First-principles data

formula; symmetry; system; method; remark; result
C2H6Cl5TaTe; Cmc21; at 1 GPa; r2SCAN+D3(BJ); -; "longest distance from H to its first shell of neighbours 1.087 Å; change in volume -6.961 %"
Li4HF3; Pm-3m; under uniaxial strain of -1.5% in the [111] direction; r²SCAN; doubtful: the differences between the cells may be largely numerical noise or rounding; hole mass (harmonic mean over directions) 2.055 m_e
Na4In4As3P; P1; -; PET-OMAD-S (machine-learned potential); -; formation energy -0.3 eV/atom
Ti2TaNbCu2Al10; I4/mmm; -; MACE-MPA-0 (machine-learned potential); -; "shear modulus (Hill average) 80.99 GPa; Young's modulus (Hill average) 204.4 GPa; elastic constant C11 327.7 GPa; elastic constant C12 21.10 GPa; elastic constant C13 83.22 GPa; elastic constant C33 259.1 GPa"
ScY2LaP4; Imma; -; PBEsol; -; volume 22 Å³/atom
V2MgO2F8; C2/m; at p = 1 GPa; HSE06+D3; -; calculated band gap 5.5 eV
InGa2As2Sb; P3m1; -; r²SCAN; -; formation energy -0.3 eV/atom
MnCO3; P2/c; magnetic moments in a 120° spiral; PBEsol; -; mean distance to the nearest neighbour 1.461 Å
Ni6CrW; Pmm2; uniaxial strain ∥ [010]: +2%, transverse dimensions constant; SevenNet-0 (machine-learned potential); -; "energy relative to the unstrained cell 4.631 meV/atom; uniaxial stress, positive in tension 6.270 GPa"
anticotunnite Mg2Ge; -; +0.8% (001) biaxial strain; r²SCAN; -; "density of states within about 0.4 eV of the Fermi level 0.150 states/eV per atom; energy relative to the unstrained cell 0.948 meV/atom; mean in-plane stress, positive in tension 0.990 GPa"
AlAu3Sr2Ge4; P-4m2; -; WC; -; density of states within about 0.2 eV of the Fermi level 0.307 states/eV per atom
SnZnGePAs; P1; -; HSE06; -; formation energy -0.1 eV/atom